1. amorphous indium gallium zinc oxide with an atomic ratio of In:Ga:Zn = 1:1:2, O vacancy holding one H (charge 0; as H on metal; the missing O was bonded to 1 In and 3 Zn; nearest metals Zn at 1.7 Å, In at 1.9 Å, Zn at 2.1 Å, Zn at 2.6 Å and Zn at 3.5 Å): LAK on r2SCAN geometries (remark: not checked against measurements; a learned potential made the glass; it may ionize in a larger cell; this form is never the stable one in HSE06) standard deviation of the whole ESR pattern from In, Ga and H hyperfine splittings 640.2 mT, standard deviation of the whole ESR pattern from In, Ga and H hyperfine splittings (without the nucleus that adds most) 17.6 mT, participation ratio of the spin (as a share of a cell of about 160 atoms) 0.035
2. low-density amorphous structure of InGaZnO4 at 4.75 grams per cubic centimetre, O vacancy holding one H (charge 0; as H on metal; the missing O was bonded to 2 In and 1 Ga; nearest metals Ga at 1.8 Å, In at 2.0 Å, In at 3.0 Å, Zn at 3.1 Å and In at 3.8 Å): HSE06 on r2SCAN geometries (remark: not checked against measurements; a learned potential made the glass; this form is never the stable one in HSE06) standard deviation of the whole ESR pattern from In, Ga and H hyperfine splittings 696.4 mT, standard deviation of the whole ESR pattern from In, Ga and H hyperfine splittings (without the nucleus that adds most) 1.9 mT, participation ratio of the spin (as a share of a cell of about 170 atoms) 0.017
3. amorphous indium-gallium oxide (1:2 In:Ga), O vacancy (charge +1; the missing O was bonded to 2 In and 2 Ga; nearest metals Ga at 1.8 Å, In at 2.1 Å, In at 2.2 Å, Ga at 2.5 Å and Ga at 3.8 Å): r2SCAN meta-GGA (remark: not checked against measurements; a learned potential made the glass; this form is never the stable one in HSE06) standard deviation of the whole ESR pattern from In, Ga and H hyperfine splittings 68.1 mT, standard deviation of the whole ESR pattern from In, Ga and H hyperfine splittings (without the nucleus that adds most) 32.5 mT, participation ratio of the spin (as a share of a cell of about 180 atoms) 0.043
4. amorphous Ga-Zn oxide (Ga:Zn = 1:2), interstitial H (charge 0; as H on metal; nearest metals Zn at 1.7 Å, Zn at 1.9 Å, Zn at 2.9 Å, Zn at 3.0 Å and Ga at 3.1 Å): LAK on r2SCAN geometries (remark: not checked against measurements; a learned potential made the glass; this form is never the stable one in HSE06) standard deviation of the whole ESR pattern from In, Ga and H hyperfine splittings 11.8 mT, standard deviation of the whole ESR pattern from In, Ga and H hyperfine splittings (without the nucleus that adds most) 2.0 mT, participation ratio of the spin (as a share of a cell of about 160 atoms) 0.054
5. amorphous In-Ga-Zn oxide (In:Ga:Zn = 3:1:1), O vacancy (charge +1; the missing O was bonded to 3 In and 1 Ga; nearest metals Ga at 1.7 Å, In at 2.2 Å, In at 2.5 Å, In at 2.9 Å and In at 3.4 Å): HSE06 on r2SCAN geometries (remark: not checked against measurements; a learned potential made the glass; this form is never the stable one in HSE06) standard deviation of the whole ESR pattern from In, Ga and H hyperfine splittings 211.2 mT, standard deviation of the whole ESR pattern from In, Ga and H hyperfine splittings (without the nucleus that adds most) 32.0 mT, participation ratio of the spin (as a share of a cell of about 170 atoms) 0.049
6. amorphous In-Ga-Zn oxide (In:Ga:Zn = 1:3:2), O vacancy (charge +1; the missing O was bonded to 1 In, 1 Ga and 2 Zn; nearest metals Ga at 1.6 Å, Zn at 1.9 Å, Zn at 2.3 Å, In at 2.7 Å and Ga at 3.5 Å): r2SCAN meta-GGA (remark: not checked against measurements; a learned potential made the glass; this form is never the stable one in HSE06) standard deviation of the whole ESR pattern from In, Ga and H hyperfine splittings 109.8 mT, standard deviation of the whole ESR pattern from In, Ga and H hyperfine splittings (without the nucleus that adds most) 7.3 mT, participation ratio of the spin (as a share of a cell of about 170 atoms) 0.032
7. amorphous indium-gallium oxide (1:1 In:Ga), O vacancy (charge +1; the missing O was bonded to 1 In and 2 Ga; nearest metals Ga at 1.7 Å, Ga at 1.8 Å, In at 2.5 Å, In at 3.5 Å and In at 3.8 Å): HSE06 on r2SCAN geometries (remark: not checked against measurements; a learned potential made the glass; this form is never the stable one in HSE06) standard deviation of the whole ESR pattern from In, Ga and H hyperfine splittings 61.3 mT, standard deviation of the whole ESR pattern from In, Ga and H hyperfine splittings (without the nucleus that adds most) 27.0 mT, participation ratio of the spin (as a share of a cell of about 180 atoms) 0.039
8. amorphous Ga-Zn oxide (Ga:Zn = 1:1), O vacancy holding one H (charge 0; as H on metal; the missing O was bonded to 2 Ga and 2 Zn; nearest metals Zn at 1.9 Å, Ga at 2.1 Å, Ga at 2.1 Å, Zn at 2.3 Å and Zn at 3.2 Å): r2SCAN meta-GGA (remark: not checked against measurements; a learned potential made the glass; this form is never the stable one in HSE06) standard deviation of the whole ESR pattern from In, Ga and H hyperfine splittings 15.9 mT, standard deviation of the whole ESR pattern from In, Ga and H hyperfine splittings (without the nucleus that adds most) 2.1 mT, participation ratio of the spin (as a share of a cell of about 160 atoms) 0.042
9. amorphous gallium-zinc oxide (1:5 Ga:Zn), O vacancy (charge +1; the missing O was bonded to 1 Ga and 2 Zn; nearest metals Zn at 1.5 Å, Zn at 1.8 Å, Ga at 2.9 Å, Zn at 3.0 Å and Zn at 3.5 Å): LAK on r2SCAN geometries (remark: not checked against measurements; a learned potential made the glass; it may ionize in a larger cell; this form is never the stable one in HSE06) standard deviation of the whole ESR pattern from In, Ga and H hyperfine splittings 7.3 mT, standard deviation of the whole ESR pattern from In, Ga and H hyperfine splittings (without the nucleus that adds most) 2.8 mT, participation ratio of the spin (as a share of a cell of about 150 atoms) 0.054
10. amorphous indium gallium zinc oxide with an atomic ratio of In:Ga:Zn = 1:3:6, O vacancy (charge +1; the missing O was bonded to 2 Ga and 1 Zn; nearest metals Ga at 1.5 Å, Ga at 1.6 Å, Zn at 3.0 Å, Zn at 3.1 Å and Zn at 3.5 Å): HSE06 on r2SCAN geometries (remark: not checked against measurements; a learned potential made the glass; this form is never the stable one in HSE06) standard deviation of the whole ESR pattern from In, Ga and H hyperfine splittings 68.7 mT, standard deviation of the whole ESR pattern from In, Ga and H hyperfine splittings (without the nucleus that adds most) 30.6 mT, participation ratio of the spin (as a share of a cell of about 150 atoms) 0.049
11. amorphous indium gallium zinc oxide with an atomic ratio of In:Ga:Zn = 3:2:1, O vacancy holding one H (charge 0; as H on metal; the missing O was bonded to 1 Ga and 3 Zn; nearest metals Zn at 1.7 Å, Ga at 1.8 Å, Zn at 2.0 Å, In at 3.2 Å and Ga at 3.5 Å): HSE06 on r2SCAN geometries (remark: not checked against measurements; a learned potential made the glass; this form is never the stable one in HSE06) standard deviation of the whole ESR pattern from In, Ga and H hyperfine splittings 68.2 mT, standard deviation of the whole ESR pattern from In, Ga and H hyperfine splittings (without the nucleus that adds most) 6.4 mT, participation ratio of the spin (as a share of a cell of about 170 atoms) 0.037
12. amorphous indium gallium zinc oxide with an atomic ratio of In:Ga:Zn = 3:1:2, interstitial H (charge 0; as H on metal; nearest metals Zn at 1.7 Å, In at 2.6 Å, In at 2.7 Å, Zn at 3.0 Å and Ga at 3.0 Å): LAK on r2SCAN geometries (remark: not checked against measurements; a learned potential made the glass; the structure isn't a minimum in HSE06; this form is never the stable one in HSE06) standard deviation of the whole ESR pattern from In, Ga and H hyperfine splittings 20.3 mT, standard deviation of the whole ESR pattern from In, Ga and H hyperfine splittings (without the nucleus that adds most) 9.5 mT, participation ratio of the spin (as a share of a cell of about 170 atoms) 0.035
13. amorphous In-Ga oxide (In:Ga = 2:1), O vacancy holding one H (charge 0; as H on metal; the missing O was bonded to 2 In and 1 Ga; nearest metals Ga at 1.9 Å, In at 2.2 Å, In at 2.3 Å, In at 3.4 Å and In at 3.5 Å): r2SCAN meta-GGA (remark: not checked against measurements; a learned potential made the glass; this form is never the stable one in HSE06) standard deviation of the whole ESR pattern from In, Ga and H hyperfine splittings 552.2 mT, standard deviation of the whole ESR pattern from In, Ga and H hyperfine splittings (without the nucleus that adds most) 14.5 mT, participation ratio of the spin (as a share of a cell of about 180 atoms) 0.026
14. amorphous In-Zn oxide (In:Zn = 1:3), interstitial H (charge 0; as H on metal; nearest metals Zn at 1.7 Å, Zn at 1.8 Å, Zn at 2.5 Å, Zn at 2.8 Å and Zn at 2.8 Å): LAK on r2SCAN geometries (remark: not checked against measurements; a learned potential made the glass; the structure isn't a minimum in HSE06; this form is never the stable one in HSE06) standard deviation of the whole ESR pattern from In, Ga and H hyperfine splittings 12.5 mT, standard deviation of the whole ESR pattern from In, Ga and H hyperfine splittings (without the nucleus that adds most) 4.1 mT, participation ratio of the spin (as a share of a cell of about 150 atoms) 0.077
15. amorphous indium gallium zinc oxide with an atomic ratio of In:Ga:Zn = 5:1:6, interstitial H (charge 0; as H on metal; nearest metals Zn at 1.7 Å, Zn at 1.7 Å, In at 3.0 Å, Ga at 3.3 Å and Zn at 3.7 Å): r2SCAN meta-GGA (remark: not checked against measurements; a learned potential made the glass; the structure isn't a minimum in HSE06; this form is never the stable one in HSE06) standard deviation of the whole ESR pattern from In, Ga and H hyperfine splittings 10.9 mT, standard deviation of the whole ESR pattern from In, Ga and H hyperfine splittings (without the nucleus that adds most) 5.3 mT, participation ratio of the spin (as a share of a cell of about 160 atoms) 0.064
16. amorphous gallium-zinc oxide (2:1 Ga:Zn), O vacancy holding one H (charge 0; as H on metal; the missing O was bonded to 2 Ga and 1 Zn; nearest metals Ga at 1.8 Å, Ga at 2.1 Å, Zn at 2.4 Å, Ga at 3.6 Å and Ga at 3.6 Å): LAK on r2SCAN geometries (remark: not checked against measurements; a learned potential made the glass; it may ionize in a larger cell; this form is never the stable one in HSE06) standard deviation of the whole ESR pattern from In, Ga and H hyperfine splittings 156.1 mT, standard deviation of the whole ESR pattern from In, Ga and H hyperfine splittings (without the nucleus that adds most) 12.0 mT, participation ratio of the spin (as a share of a cell of about 170 atoms) 0.024
17. amorphous In-Ga-Zn oxide (In:Ga:Zn = 1:4:1), O vacancy (charge +1; the missing O was bonded to 3 Ga; nearest metals Ga at 1.8 Å, Ga at 2.0 Å, Ga at 2.2 Å, Zn at 2.9 Å and Ga at 2.9 Å): LAK on r2SCAN geometries (remark: not checked against measurements; a learned potential made the glass; it may ionize in a larger cell; this form is never the stable one in HSE06) standard deviation of the whole ESR pattern from In, Ga and H hyperfine splittings 85.8 mT, standard deviation of the whole ESR pattern from In, Ga and H hyperfine splittings (without the nucleus that adds most) 16.2 mT, participation ratio of the spin (as a share of a cell of about 170 atoms) 0.039
18. amorphous indium-gallium oxide (1:5 In:Ga), O vacancy holding one H (charge 0; as H on metal; the missing O was bonded to 3 Ga; nearest metals Ga at 1.9 Å, Ga at 1.9 Å, Ga at 2.0 Å, Ga at 3.1 Å and Ga at 3.6 Å): HSE06 on r2SCAN geometries (remark: not checked against measurements; a learned potential made the glass; this form is never the stable one in HSE06) standard deviation of the whole ESR pattern from In, Ga and H hyperfine splittings 157.3 mT, standard deviation of the whole ESR pattern from In, Ga and H hyperfine splittings (without the nucleus that adds most) 8.3 mT, participation ratio of the spin (as a share of a cell of about 180 atoms) 0.018
19. amorphous Ga2O3 (a-Ga2O3), O vacancy (charge +1; the missing O was bonded to 3 Ga; nearest metals Ga at 1.8 Å, Ga at 2.1 Å, Ga at 3.0 Å, Ga at 3.2 Å and Ga at 3.3 Å): HSE06 on r2SCAN geometries (remark: not checked against measurements; a learned potential made the glass; this form is never the stable one in HSE06) standard deviation of the whole ESR pattern from In, Ga and H hyperfine splittings 137.2 mT, standard deviation of the whole ESR pattern from In, Ga and H hyperfine splittings (without the nucleus that adds most) 2.3 mT, participation ratio of the spin (as a share of a cell of about 180 atoms) 0.018
20. amorphous In-Ga-Zn oxide (In:Ga:Zn = 1:2:1), interstitial H (charge 0; as H on metal; nearest metals Zn at 1.8 Å, Ga at 2.2 Å, In at 3.2 Å, In at 3.3 Å and Ga at 3.3 Å): HSE06 on r2SCAN geometries (remark: not checked against measurements; a learned potential made the glass; the structure isn't a minimum in HSE06; this form is never the stable one in HSE06) standard deviation of the whole ESR pattern from In, Ga and H hyperfine splittings 19.2 mT, standard deviation of the whole ESR pattern from In, Ga and H hyperfine splittings (without the nucleus that adds most) 5.9 mT, participation ratio of the spin (as a share of a cell of about 170 atoms) 0.024
21. amorphous indium gallium zinc oxide with an atomic ratio of In:Ga:Zn = 2:1:2, O vacancy holding one H (charge 0; as H on metal; the missing O was bonded to 2 In and 1 Zn; nearest metals Zn at 1.8 Å, In at 2.1 Å, In at 2.4 Å, Zn at 2.9 Å and Ga at 3.6 Å): HSE06 on r2SCAN geometries (remark: not checked against measurements; a learned potential made the glass; this form is never the stable one in HSE06) standard deviation of the whole ESR pattern from In, Ga and H hyperfine splittings 329.9 mT, standard deviation of the whole ESR pattern from In, Ga and H hyperfine splittings (without the nucleus that adds most) 6.3 mT, participation ratio of the spin (as a share of a cell of about 160 atoms) 0.036
22. amorphous indium gallium zinc oxide with an atomic ratio of In:Ga:Zn = 2:1:3, O vacancy (charge +1; the missing O was bonded to 2 In, 1 Ga and 1 Zn; nearest metals In at 1.9 Å, Zn at 2.2 Å, Ga at 2.3 Å, In at 2.8 Å and Zn at 3.7 Å): r2SCAN meta-GGA (remark: not checked against measurements; a learned potential made the glass; this form is never the stable one in HSE06) standard deviation of the whole ESR pattern from In, Ga and H hyperfine splittings 265.7 mT, standard deviation of the whole ESR pattern from In, Ga and H hyperfine splittings (without the nucleus that adds most) 19.0 mT, participation ratio of the spin (as a share of a cell of about 160 atoms) 0.060
23. amorphous indium gallium zinc oxide with an atomic ratio of In:Ga:Zn = 1:1:4, O vacancy (charge +1; the missing O was bonded to 1 In and 2 Zn; nearest metals Zn at 1.8 Å, In at 1.9 Å, Zn at 1.9 Å, Zn at 2.9 Å and In at 3.0 Å): r2SCAN meta-GGA (remark: not checked against measurements; a learned potential made the glass; this form is never the stable one in HSE06) standard deviation of the whole ESR pattern from In, Ga and H hyperfine splittings 119.4 mT, standard deviation of the whole ESR pattern from In, Ga and H hyperfine splittings (without the nucleus that adds most) 3.0 mT, participation ratio of the spin (as a share of a cell of about 160 atoms) 0.079
24. amorphous indium gallium zinc oxide with an atomic ratio of In:Ga:Zn = 2:3:1, O vacancy (charge +1; the missing O was bonded to 1 In and 2 Ga; nearest metals Ga at 1.7 Å, In at 2.1 Å, Ga at 2.3 Å, Ga at 3.2 Å and Ga at 3.7 Å): LAK on r2SCAN geometries (remark: not checked against measurements; a learned potential made the glass; this form is never the stable one in HSE06) standard deviation of the whole ESR pattern from In, Ga and H hyperfine splittings 110.6 mT, standard deviation of the whole ESR pattern from In, Ga and H hyperfine splittings (without the nucleus that adds most) 30.9 mT, participation ratio of the spin (as a share of a cell of about 170 atoms) 0.035
25. amorphous indium-gallium oxide (3:1 In:Ga), O vacancy (charge +1; the missing O was bonded to 1 In and 2 Ga; nearest metals Ga at 1.7 Å, In at 2.1 Å, Ga at 2.4 Å, Ga at 2.7 Å and Ga at 3.5 Å): LAK on r2SCAN geometries (remark: not checked against measurements; a learned potential made the glass; this form is never the stable one in HSE06) standard deviation of the whole ESR pattern from In, Ga and H hyperfine splittings 127.5 mT, standard deviation of the whole ESR pattern from In, Ga and H hyperfine splittings (without the nucleus that adds most) 52.0 mT, participation ratio of the spin (as a share of a cell of about 180 atoms) 0.045
26. amorphous Ga-Zn oxide (Ga:Zn = 5:1), O vacancy holding one H (charge 0; as H on metal; the missing O was bonded to 3 Ga; nearest metals Ga at 1.8 Å, Ga at 2.0 Å, Ga at 2.1 Å, Ga at 3.2 Å and Ga at 3.4 Å): LAK on r2SCAN geometries (remark: not checked against measurements; a learned potential made the glass; it may ionize in a larger cell; this form is never the stable one in HSE06) standard deviation of the whole ESR pattern from In, Ga and H hyperfine splittings 190.5 mT, standard deviation of the whole ESR pattern from In, Ga and H hyperfine splittings (without the nucleus that adds most) 11.1 mT, participation ratio of the spin (as a share of a cell of about 170 atoms) 0.021
27. amorphous indium-zinc oxide (1:1 In:Zn), O vacancy (charge +1; the missing O was bonded to 3 In; nearest metals In at 1.9 Å, In at 2.1 Å, In at 2.7 Å, Zn at 3.0 Å and Zn at 3.3 Å): HSE06 on r2SCAN geometries (remark: not checked against measurements; a learned potential made the glass; this form is never the stable one in HSE06) standard deviation of the whole ESR pattern from In, Ga and H hyperfine splittings 262.8 mT, standard deviation of the whole ESR pattern from In, Ga and H hyperfine splittings (without the nucleus that adds most) 140.6 mT, participation ratio of the spin (as a share of a cell of about 160 atoms) 0.054
28. amorphous In-Zn oxide (In:Zn = 1:5), interstitial H (charge 0; as H on metal; nearest metals Zn at 1.6 Å, Zn at 1.8 Å, In at 2.7 Å, Zn at 2.9 Å and Zn at 2.9 Å): r2SCAN meta-GGA (remark: not checked against measurements; a learned potential made the glass; the structure isn't a minimum in HSE06; this form is never the stable one in HSE06) standard deviation of the whole ESR pattern from In, Ga and H hyperfine splittings 13.5 mT, standard deviation of the whole ESR pattern from In, Ga and H hyperfine splittings (without the nucleus that adds most) 7.1 mT, participation ratio of the spin (as a share of a cell of about 150 atoms) 0.069